Calculated properties

## MnAlSn in Pnma
PBEsol results
lowest q = 0 optical phonon frequency ν_opt (minus sign if imaginary): 95.50 cm^-1

## HfNi2Cu in P4/mmm
PBEsol results
lowest q = 0 optical phonon frequency ν_opt (minus sign if imaginary): 120.5 cm^-1